Calculated properties

ωB97M-V//ωB97X-D3(BJ) predicts that the gas-phase dissociation IrCp(CO)(NMe3)⁺ → Ir(CO)(NMe3) + Cp⁺ (remark: not checked against measurements) has a dissociation energy at 0 K of 5.47 eV.

rev-vdW-DF2 predicts that the band of the skeletal bend at Hf bonded to F and six O (mixed with the skeletal bend at W bonded to five F and two O; the 2nd highest in wavenumber of 4 such; one mode per cell) at the reacting site after the step O-H* + WF6 → O-WF5* + HF on hydroxylated m-HfO<sub>2</sub>(-111) with 2.3 terminal and 2.3 bridging OH groups per nm² (supercell cross-section 1.3 nm²) (remark: such values missed their lab check in r2SCAN+rVV10; the product may have lower forms) has a harm. freq. of 554 1/cm.

CCSD(T)//PBE0-D3(BJ) gives the gas-phase reaction Si(NMe2)3(StBu) → Si(NMe2)3(SH) + Me2C=CH2 (remark: not checked against measurements) a one-step enthalpy of the transition state relative to the reactants at 298 K of 234.0 kJ/mol.

ωB97X-D3(BJ) gives the transition state of the gas-phase reaction Hf(CH3O)3Cp + cyclo[OSiH2OSiH2] → Hf(OSiH2OSiH2OCH3)(CH3O)2Cp (singlet path, step 2 of 2; second reactant: a molecular model of a siloxane ring of two Si; surface modeled: silica) an absolute value of the imaginary frequency of 75 1/cm and a total Hirshfeld charge of the reactant 1 fragment of 0.16 e.

r2SCAN predicts that Ni_i at the P-terminated core of the 30° Shockley partial in cubic GaP (F-43m) (Burgers vector 1/6⟨112⟩, line along ⟨110⟩, glide plane (111), core structure: glide set, with its core atoms paired along the line, one defect per 15.4 Å of line) (remark: not checked against measurements) has a +1/0 charge-state transition energy in the bulk crystal, away from the dislocation, referenced to the bulk valence band edge of 0.22 eV.

r²SCAN+rVV10 gives a top Ni atom (originally bonded to 5 Cl) on NiCl<sub>2</sub>(10-14) slab (1.44 nm^2 surface supercell) a q<sub>Bader</sub>(Ni) of 1.11 e and a shortest bond length between the Ni atom and the surface of 2.30 Å.

HISS predicts that interstitial H in amorphous In-Ga oxide (In:Ga = 1:5) (180-atom sample no. 7) (remark: a learned potential made the glass; not checked against measurements) has an energy below the CB edge at which the formation energies of the most stable +1 site and the most stable -1 site cross (hydride only for charge -1) of -0.18 eV and an E<sub>C</sub> − ε(+1/-1) with each charge state at its lowest-energy site of -0.16 eV.

ωB97M-V/SMD//B3LYP-D4 predicts that the third TS of the aqueous Si(NH<sub>2</sub>)<sub>3</sub>-CH<sub>2</sub>SiH<sub>3</sub> + HF reaction (Si-C bond-breaking pathway, cluster model of SiCN) (3 further explicit waters, etchant at 1 mol/L, associative path; at this point: Si-C breaks and H transfer) has a WBI of the Si–C bond to the leaving group of 0.15, an IAO charge on the central Si atom of 1.81 e and an IAO charge on the leaving C of -1.21 e.

r2SCAN gives Cu substituting for Si at the Σ5 (310)[001] symmetric tilt grain boundary in fluorite CoSi<sub>2</sub> (one solute per 0.89 nm² of boundary area) (remark: not checked against measurements; the host has moments that may be an artifact; the fracture surfaces are metastable) a change in Griffith work of interfacial separation per solute atom (Rice-Wang, negative if embrittling), solute at the energetically preferred site on either fracture surface of -0.27 eV, a segregation-induced change in ideal work of fracture per unit area, solute at its most stable site on either fracture surface of -0.05 J m-2 and an E<sub>seg</sub>^FS (substitutional in bulk CoSi<sub>2</sub> → lowest-energy site on either fracture surface, negative = bound) of -1.54 eV.

HSE06 predicts that diffusion of the interstitial H in bulk diamond-cubic Si (in the +1 charge state) (remark: not checked against measurements; no finite-size charge correction) has a migration energy of 0.50 eV.

HSE06 predicts that Co on Ga's site in β-Ga2O3 (C2/m) (in its lowest form at each charge) (remark: the spin is unsure; the supercell may bias an open shell's anisotropy; a doubtful electronic state; not checked against measurements) has a thermodynamic transition level ε(0/-1) relative to the valence band maximum at a hydrostatic volumetric strain of -1.5% of 2.620 eV, a thermodynamic transition level ε(0/-1) relative to the valence band maximum at a hydrostatic volumetric strain of +1.5% of 2.353 eV, a defect level E(0/-1) − E<sub>v</sub>, (001) biaxial strain of -2% of 2.753 eV, a defect level E(0/-1) − E<sub>v</sub>, (001) biaxial strain of +2% of 2.113 eV, a Fermi level above E<sub>V</sub> at which the stable charge state changes between 0 and -1, at -1% strain under uniaxial stress along [100] of 2.511 eV and a Fermi level above E<sub>V</sub> at which the stable charge state changes between 0 and -1, at +1% strain under uniaxial stress along [100] of 2.455 eV.

r2SCAN predicts that an In atom (bonded to 6 O; 2.97 Å from the defect) at interstitial H (charge -1; as H on metal; nearest metals In at 1.8 Å, In at 2.0 Å, Ga at 2.8 Å, In at 3.0 Å and Ga at 3.1 Å) in amorphous indium-gallium oxide (3:1 In:Ga) (remark: not checked against measurements; a learned potential made the glass; usually not the lowest form at this charge; without the cell's charged background, about 0.2 eV higher per unit of positive charge; with the core hole its sign may differ) has an initial-state In 1s core-level binding energy shift relative to the In average in the defect-free film of 0.03 eV and a change in the atom's initial-state In 1s binding energy on introducing the defect of 0.16 eV.